First-principles data

Formula; Space group; Case; Theory; Remark; Net spin moment of the cell [μB]; Largest spin moment on one atom [μB]
Ba6PtS5; C2/m; substitutional Cl on the S site (Cl_S) (site 3 of 3), 1 in 15; DFT-PBEsol; -; 0.943; 0.022
hexagonal molybdenum ditelluride; -; substitutional Ag on the Mo site (Ag_Mo), 1 in 8; DFT (LDA); doubtful: the moment doesn't fit the electron count, so bands are partly filled on this k-mesh; 0.779; 0.609
eta-manganese(II) nitride; -; substitutional Pt on the Mn site (Pt_Mn) (5-fold site), 1 in 24; DFT-HSE06; -; 5.045; 4.095
FrLiPo; P4/nmm; neutral Cu interstitial (Cu_i), 24-atom cell; r2SCAN+D4; -; 0.970; 0.454
AgPb2ClBr4; C2/m; substitutional Bi on the Pb site (Bi_Pb), 1 in 6; LAK; -; 1; 0.617
FrCoF3; P63/mmc; neutral Fr vacancy, 30-atom cell; TASK; -; 18.99; 2.876
Np2NSb; R-3m; substitutional C on the N site (C_N), 14.3% C; HISS; -; 53.93; 3.325
Cu2MnGeSe4; I-42m; neutral O interstitial, 32-atom cell; DFT-HSE06; -; 20; 4.516